crystal; symmetry; case; functional; remark; ΔE_sub [eV]
AlInPAs; I212121, orthorhombic; germanium atom occupying an aluminum lattice site, 1 in 8; MACE-MPA-0 (machine-learned potential); -; 1.46
tungsten diphosphide (WP2); Cmc21, orthorhombic; germanium atom occupying a tungsten lattice site, 1 in 12; hybrid DFT (HSE06); -; 4.14
VMo3S3Te5; P1, triclinic; tantalum atom occupying a molybdenum lattice site (site 1 of 3), 1 in 6; PET-OMat-S (machine-learned potential); doubtful: it includes the strain energy of another functional's geometry; -0.59
InAu2Lu2; P4/mbm, tetragonal; zinc atom occupying a gold lattice site, 1 in 12; PET-OMAD-S (machine-learned potential); -; 0.84